Relaxed structures from a DFT study of atomic Zn adsorbed on Rh(111) precovered with 15.9 Zn per nm²

They can include metastable forms and reference structures, such as a clean host or a free molecule. Learned potentials proposed many of the starting structures, and made any amorphous part.

A slab (Rh64Zn17), relaxed in rev-vdW-DF2 with the first 32 atoms held:
81
Lattice="10.7803 0 0 -5.3901 9.336 0 0 0 25" pbc="T T F"
Rh 0 1.556 6
Rh 2.695 1.556 6
Rh 5.39 1.556 6
Rh 8.085 1.556 6
Rh -1.347 3.89 6
Rh 1.347 3.89 6
Rh 4.043 3.89 6
Rh 6.738 3.89 6
Rh -2.695 6.224 6
Rh 0 6.224 6
Rh 2.695 6.224 6
Rh 5.39 6.224 6
Rh -4.043 8.558 6
Rh -1.348 8.558 6
Rh 1.348 8.558 6
Rh 4.043 8.558 6
Rh 1.347 0.778 8.2
Rh 4.043 0.778 8.2
Rh 6.738 0.778 8.2
Rh 9.433 0.778 8.2
Rh 0 3.112 8.2
Rh 2.695 3.112 8.2
Rh 5.39 3.112 8.2
Rh 8.085 3.112 8.2
Rh -1.347 5.446 8.2
Rh 1.347 5.446 8.2
Rh 4.043 5.446 8.2
Rh 6.738 5.446 8.2
Rh -2.695 7.78 8.2
Rh 0 7.78 8.2
Rh 2.695 7.78 8.2
Rh 5.39 7.78 8.2
Rh 2.693 0.001 10.365
Rh 8.079 -0.001 10.375
Rh 10.776 0.002 10.365
Rh 1.344 2.337 10.365
Rh 4.04 2.336 10.368
Rh 6.734 2.336 10.371
Rh 9.428 2.337 10.37
Rh -0.002 4.674 10.375
Rh 2.692 4.675 10.376
Rh 5.387 4.67 10.371
Rh 8.082 4.67 10.371
Rh -1.346 7.001 10.376
Rh 1.345 7.003 10.376
Rh 4.035 7.001 10.376
Rh 6.735 7.003 10.368
Rh 0.001 9.335 10.376
Rh -0.003 1.558 12.577
Rh 2.69 1.558 12.576
Rh 5.386 1.56 12.581
Rh 8.083 1.56 12.581
Rh -1.352 3.89 12.581
Rh 1.344 3.883 12.575
Rh 4.04 3.89 12.581
Rh 6.734 3.892 12.584
Rh -2.701 6.226 12.581
Rh -0.003 6.226 12.601
Rh 2.689 6.228 12.602
Rh 5.388 6.226 12.581
Rh -4.046 8.562 12.576
Rh -1.36 8.565 12.574
Rh 1.344 8.559 12.6
Rh 4.047 8.565 12.575
Zn 1.338 0.784 14.722
Zn 4.023 0.799 14.721
Zn 6.728 0.803 14.718
Zn 9.433 0.8 14.723
Zn -0.019 3.101 14.723
Zn 2.694 3.101 14.722
Zn 5.382 3.119 14.726
Zn 8.072 3.12 14.727
Zn -1.375 5.442 14.718
Zn 1.339 5.377 14.712
Zn 4.05 5.442 14.718
Zn 6.728 5.449 14.726
Zn -2.723 7.787 14.721
Zn -0.074 7.823 14.71
Zn 2.751 7.822 14.712
Zn 5.399 7.787 14.722
Zn 1.333 7.01 16.773

A slab (Rh64Zn17), relaxed in rev-vdW-DF2 with the first 32 atoms held:
81
Lattice="10.7803 0 0 -5.3901 9.336 0 0 0 25" pbc="T T F"
Rh 0 1.556 6
Rh 2.695 1.556 6
Rh 5.39 1.556 6
Rh 8.085 1.556 6
Rh -1.347 3.89 6
Rh 1.347 3.89 6
Rh 4.043 3.89 6
Rh 6.738 3.89 6
Rh -2.695 6.224 6
Rh 0 6.224 6
Rh 2.695 6.224 6
Rh 5.39 6.224 6
Rh -4.043 8.558 6
Rh -1.348 8.558 6
Rh 1.348 8.558 6
Rh 4.043 8.558 6
Rh 1.347 0.778 8.2
Rh 4.043 0.778 8.2
Rh 6.738 0.778 8.2
Rh 9.433 0.778 8.2
Rh 0 3.112 8.2
Rh 2.695 3.112 8.2
Rh 5.39 3.112 8.2
Rh 8.085 3.112 8.2
Rh -1.347 5.446 8.2
Rh 1.347 5.446 8.2
Rh 4.043 5.446 8.2
Rh 6.738 5.446 8.2
Rh -2.695 7.78 8.2
Rh 0 7.78 8.2
Rh 2.695 7.78 8.2
Rh 5.39 7.78 8.2
Rh 2.69 0.001 10.369
Rh 5.39 0.001 10.368
Rh 8.087 -0.001 10.377
Rh 1.342 2.334 10.369
Rh 4.039 2.336 10.364
Rh 6.737 2.334 10.368
Rh 9.43 2.335 10.369
Rh -0.004 4.67 10.37
Rh 2.692 4.672 10.369
Rh 5.386 4.672 10.368
Rh 8.082 4.67 10.368
Rh -1.351 7.004 10.368
Rh 1.346 7.004 10.369
Rh 4.04 7.008 10.376
Rh 6.734 7.004 10.37
Rh 5.384 9.335 10.376
Rh -0.001 1.561 12.578
Rh 2.694 1.56 12.579
Rh 5.384 1.56 12.579
Rh 8.078 1.562 12.578
Rh -1.351 3.893 12.582
Rh 1.346 3.891 12.578
Rh 4.038 3.889 12.579
Rh 6.733 3.892 12.576
Rh -2.698 6.226 12.582
Rh -0.004 6.225 12.582
Rh 2.691 6.222 12.578
Rh 5.387 6.222 12.578
Rh -4.043 8.562 12.578
Rh -1.351 8.562 12.576
Rh 1.339 8.562 12.578
Rh 4.039 8.56 12.623
Zn 1.348 0.79 14.715
Zn 4.033 0.787 14.721
Zn 6.719 0.789 14.714
Zn 9.422 0.859 14.708
Zn -0.001 3.134 14.724
Zn 2.688 3.116 14.724
Zn 5.378 3.116 14.721
Zn 8.065 3.134 14.722
Zn 1.328 5.436 14.724
Zn 4.033 5.44 14.715
Zn 6.738 5.434 14.722
Zn -1.357 5.452 14.724
Zn 2.62 7.749 14.708
Zn 5.449 7.746 14.708
Zn -2.685 7.786 14.722
Zn -0.029 7.786 14.722
Zn 4.044 8.558 16.799

A slab (Rh64Zn17), relaxed in rev-vdW-DF2 with the first 32 atoms held:
81
Lattice="10.7803 0 0 -5.3901 9.336 0 0 0 25" pbc="T T F"
Rh 0 1.556 6
Rh 2.695 1.556 6
Rh 5.39 1.556 6
Rh 8.085 1.556 6
Rh -1.347 3.89 6
Rh 1.347 3.89 6
Rh 4.043 3.89 6
Rh 6.738 3.89 6
Rh -2.695 6.224 6
Rh 0 6.224 6
Rh 2.695 6.224 6
Rh 5.39 6.224 6
Rh -4.043 8.558 6
Rh -1.348 8.558 6
Rh 1.348 8.558 6
Rh 4.043 8.558 6
Rh 1.347 0.778 8.2
Rh 4.043 0.778 8.2
Rh 6.738 0.778 8.2
Rh 9.433 0.778 8.2
Rh 0 3.112 8.2
Rh 2.695 3.112 8.2
Rh 5.39 3.112 8.2
Rh 8.085 3.112 8.2
Rh -1.347 5.446 8.2
Rh 1.347 5.446 8.2
Rh 4.043 5.446 8.2
Rh 6.738 5.446 8.2
Rh -2.695 7.78 8.2
Rh 0 7.78 8.2
Rh 2.695 7.78 8.2
Rh 5.39 7.78 8.2
Rh 2.691 0.002 10.37
Rh 5.387 0.005 10.369
Rh 8.081 0.004 10.369
Rh 10.777 0.002 10.369
Rh 1.344 2.336 10.368
Rh 4.041 2.336 10.369
Rh 6.735 2.34 10.375
Rh 9.429 2.336 10.37
Rh -0.005 4.669 10.368
Rh 2.695 4.669 10.368
Rh 5.392 4.667 10.377
Rh 8.079 4.667 10.376
Rh -1.353 7.002 10.369
Rh 1.344 7.004 10.364
Rh 4.041 7.002 10.368
Rh 6.735 7.003 10.369
Rh -0.003 1.558 12.582
Rh 2.691 1.557 12.582
Rh 5.386 1.554 12.578
Rh 8.082 1.554 12.578
Rh -1.348 3.894 12.578
Rh 1.344 3.894 12.576
Rh 4.034 3.894 12.578
Rh 6.734 3.892 12.624
Rh -2.696 6.229 12.578
Rh -0.001 6.228 12.579
Rh 2.689 6.228 12.579
Rh 5.383 6.23 12.578
Rh -4.046 8.561 12.582
Rh -1.35 8.559 12.578
Rh 1.343 8.557 12.579
Rh 4.038 8.559 12.577
Zn 1.338 0.783 14.724
Zn 4.023 0.767 14.724
Zn 6.728 0.771 14.714
Zn 9.433 0.765 14.722
Zn 0.011 3.118 14.721
Zn 2.665 3.118 14.722
Zn 5.313 3.08 14.708
Zn 8.145 3.077 14.707
Zn -1.348 5.457 14.714
Zn 1.338 5.454 14.721
Zn 4.024 5.457 14.714
Zn 6.727 5.527 14.708
Zn -2.696 7.802 14.724
Zn -0.007 7.784 14.724
Zn 2.683 7.783 14.722
Zn 5.37 7.802 14.722
Zn 6.737 3.886 16.796

A slab (Rh64Zn17), relaxed in rev-vdW-DF2 with the first 32 atoms held:
81
Lattice="10.7803 0 0 -5.3901 9.336 0 0 0 25" pbc="T T F"
Rh 0 1.556 6
Rh 2.695 1.556 6
Rh 5.39 1.556 6
Rh 8.085 1.556 6
Rh -1.347 3.89 6
Rh 1.347 3.89 6
Rh 4.043 3.89 6
Rh 6.738 3.89 6
Rh -2.695 6.224 6
Rh 0 6.224 6
Rh 2.695 6.224 6
Rh 5.39 6.224 6
Rh -4.043 8.558 6
Rh -1.348 8.558 6
Rh 1.348 8.558 6
Rh 4.043 8.558 6
Rh 1.347 0.778 8.2
Rh 4.043 0.778 8.2
Rh 6.738 0.778 8.2
Rh 9.433 0.778 8.2
Rh 0 3.112 8.2
Rh 2.695 3.112 8.2
Rh 5.39 3.112 8.2
Rh 8.085 3.112 8.2
Rh -1.347 5.446 8.2
Rh 1.347 5.446 8.2
Rh 4.043 5.446 8.2
Rh 6.738 5.446 8.2
Rh -2.695 7.78 8.2
Rh 0 7.78 8.2
Rh 2.695 7.78 8.2
Rh 5.39 7.78 8.2
Rh 2.691 0.003 10.368
Rh 5.387 0.003 10.363
Rh 8.083 0.002 10.367
Rh 10.777 0.002 10.369
Rh 1.344 2.336 10.369
Rh 4.04 2.34 10.373
Rh 6.735 2.34 10.374
Rh 9.429 2.336 10.369
Rh -0.003 4.669 10.367
Rh 2.697 4.668 10.374
Rh 5.388 4.669 10.374
Rh 8.078 4.667 10.374
Rh -1.351 7.004 10.363
Rh 1.346 7.003 10.364
Rh 4.044 7.001 10.374
Rh 6.732 7.001 10.373
Rh 5.387 1.549 12.574
Rh -0.003 1.558 12.583
Rh 2.691 1.556 12.579
Rh 8.082 1.556 12.579
Rh -1.349 3.892 12.579
Rh 1.342 3.892 12.58
Rh 4.04 3.892 12.6
Rh 6.732 3.893 12.601
Rh -2.691 6.231 12.573
Rh -0.004 6.228 12.575
Rh 2.683 6.231 12.572
Rh 5.387 6.225 12.6
Rh -4.045 8.562 12.579
Rh -1.35 8.56 12.576
Rh 1.343 8.559 12.575
Rh 4.038 8.562 12.579
Zn 1.335 0.786 14.726
Zn 4.024 0.768 14.721
Zn 6.737 0.767 14.719
Zn 9.426 0.785 14.724
Zn 5.382 3.044 14.71
Zn -0.01 3.115 14.725
Zn 2.667 3.108 14.717
Zn 8.094 3.107 14.716
Zn -1.338 5.452 14.72
Zn 1.32 5.452 14.72
Zn 3.967 5.488 14.708
Zn 6.795 5.488 14.709
Zn -2.695 7.802 14.721
Zn -0.01 7.786 14.719
Zn 2.676 7.8 14.719
Zn 5.38 7.806 14.716
Zn 5.379 4.685 16.779
